Computed values

Task: estimate the DFT (PBE) result for the (112̄0) surface plane of Mg₂PBr (space group R3m) (8.5 Å slab).
Answer: γ_surf 0.31 J/m2

Task: estimate the DFT-LDA result for the (100) surface plane of ordered ZnS₀.₆Se₀.₄ (space group C2) (8.6 Å slab) (remark: doubtful: it includes the strain energy of another functional's geometry).
Answer: γ_surf 1.05 J/m2

Q: What does DFT (PBEsol) give for the (112̄0) surface plane of rhombohedral bismuth (11.3 Å slab)?
A: The γ_surf is 0.45 J/m2.
When Bi (phase not stated) is measured, the mean surface energy is 0.5 J/m² (513 K).

Q: What does PET-OMat-S (machine-learned potential) give for the (100) surface plane of Pd₂Ni₅ (space group C2/m) (8.3 Å slab)?
A: The γ_surf is 1.96 J/m2.

Task: estimate the MACE-MPA-0 (machine-learned potential) result for the (110) surface plane of RhPt (space group P4/mmm) (7.7 Å slab).
Answer: γ_surf 2.06 J/m2

Q: What does WC give for the (001) surface plane of Fe₂Pt₃Ni (space group P2/m) (13.2 Å slab) (remark: doubtful: it includes the strain energy of another functional's geometry)?
A: The γ_surf is 2.12 J/m2.

Task: estimate the DFT (PBEsol) result for the (111) surface plane of face-centered cubic palladium (9.1 Å slab) (remark: doubtful: it includes the strain energy of another functional's geometry).
Answer: γ_surf 1.73 J/m2
Experiment gives Pd (fcc, Fm-3m) a mean surface energy of 2.1 J/m².

Q: What does MACE-MPA-0 (machine-learned potential) give for the (001) surface plane of MnP-type nickel germanide (5.7 Å slab)?
A: The γ_surf is 1.21 J/m2.

Task: estimate the MACE-MPA-0 (machine-learned potential) result for the (100) surface plane of MnCoSi (space group Pnma) (8.4 Å slab).
Answer: γ_surf 2.26 J/m2

Q: What does DFT (PBEsol) give for the (010) surface plane of MgCdHgTe₃ (space group Imm2) (6.9 Å slab)?
A: The γ_surf is 0.29 J/m2.

Task: estimate the Buckingham (force field) result for the (10-11) surface of TiO2 (space group P3121) (3.9 Å film).
Answer: γ_surf 0.64 J/m2
As measured, TiO2 (rutile, P42/mnm) has a mean surface energy of 2.2 J/m² (calorimetry).

Q: What does DFT (PBE) give for the (010) surface plane of ZrTi₂N₃ (space group Immm) (8.8 Å slab)?
A: The γ_surf is 1.27 J/m2.

Q: What does rev-vdW-DF2 give for the (100) surface of Li2AgCd (space group F-43m) (6.9 Å film) (remark: doubtful: it includes the strain energy of another functional's geometry)?
A: The γ_surf is 0.88 J/m2.

Q: What does RPBE give for the (110) surface of bcc Fe (space group Im-3m) (11.9 Å film) (remark: doubtful: it includes the strain energy of another functional's geometry)?
A: The γ_surf is 2.18 J/m2.
In experiments on Fe (Im-3m), the mean surface energy is 1.95 J/m² (in ultra high vacuum or helium).

Q: What does DFT (r2SCAN) give for the (0001) surface of A-type Y2O3 (space group P-3m1) (5.8 Å film) (remark: doubtful: it includes the strain energy of another functional's geometry)?
A: The γ_surf is 0.86 J/m2.
When Y2O3 (cubic, Ia-3) is measured, the mean surface energy is 1.66 J/m² (surface enthalpy).

Q: What does PET-OMAD-S+D3(BJ) (machine-learned potential) give for the (010) surface plane of ordered Zr₀.₅Ti₀.₅S₂ (space group P2₁/m) (5.6 Å slab)?
A: The γ_surf is 1.33 J/m2.

Q: What does DFT (r2SCAN) give for the (11-20) surface of Zn2SeTe (space group R3m) (8.3 Å film)?
A: The γ_surf is 0.31 J/m2.

Q: What does PET-OMat-S (machine-learned potential) give for the (100) surface plane of MgSc₂V₂Cd (space group Cmmm) (5.7 Å slab)?
A: The γ_surf is 1.15 J/m2.

Q: What does DFT (PBEsol) give for the (110) surface plane of RuIr (space group P4/mmm) (7.6 Å slab)?
A: The γ_surf is 3.46 J/m2.

Task: estimate the MACE-MPA-0 (machine-learned potential) result for the (101) surface plane of tetragonal Zr₂Fe (4.2 Å slab).
Answer: γ_surf 1.65 J/m2

Q: What does PET-OMat-S (machine-learned potential) give for the (112̄0) surface plane of Cu₄Al₃ (space group R3̄m) (6.7 Å slab)?
A: The γ_surf is 1.21 J/m2.

Task: estimate the DFT (r2SCAN) result for the (100) surface plane of Ga₃PAs₂ (space group Imm2) (5.9 Å slab).
Answer: γ_surf 0.82 J/m2

Q: What does DFT (PBEsol) give for the (111) surface of CdH2 (space group Fm-3m) (11.7 Å film) (remark: doubtful: it includes the strain energy of another functional's geometry)?
A: The γ_surf is -0.30 J/m2.

Task: estimate the DFT-LDA result for the (112̄0) surface plane of K₂PtC₂ (space group P3̄m1) (10.2 Å slab) (remark: doubtful: it includes the strain energy of another functional's geometry).
Answer: γ_surf 0.41 J/m2

Task: estimate the DFT (r2SCAN) result for the (101) surface of Zr2Ir (space group I4/mcm) (6.4 Å film) (remark: doubtful: it includes the strain energy of another functional's geometry).
Answer: γ_surf 1.87 J/m2

Task: estimate the DFT-LDA result for the (110) surface plane of AlRhCo₂ (space group Pmmm) (8.4 Å slab) (remark: doubtful: it includes the strain energy of another functional's geometry).
Answer: γ_surf 2.29 J/m2

Task: estimate the DFT (r2SCAN) result for the (010) surface plane of PtCu₂ (space group Immm) (9.2 Å slab) (remark: doubtful: it includes the strain energy of another functional's geometry).
Answer: γ_surf 1.84 J/m2

Task: estimate the DFT (PBE) result for the (100) surface plane of IrPtGe₂ (space group Pmn2₁) (9.1 Å slab) (remark: doubtful: it includes the strain energy of another functional's geometry).
Answer: γ_surf 1.53 J/m2

Q: What does DFT (PBEsol) give for the (110) surface plane of Nb₂Mo₃ (space group I4/mmm) (9.0 Å slab)?
A: The γ_surf is 2.87 J/m2.

Task: estimate the SevenNet-0 (machine-learned potential) result for the (010) surface of CoNiSi2 (space group Pmc21) (11.5 Å film).
Answer: γ_surf 2.74 J/m2

Task: estimate the r2SCAN+SOC result for the (100) surface plane of ThRhSi₃ (space group I4mm) (6.4 Å slab) (remark: doubtful: it includes the strain energy of another functional's geometry).
Answer: γ_surf 1.35 J/m2

Task: estimate the DFT-LDA result for the (11-20) surface of In4AlP5 (space group R3m) (4.1 Å film) (remark: doubtful: it includes the strain energy of another functional's geometry).
Answer: γ_surf 0.68 J/m2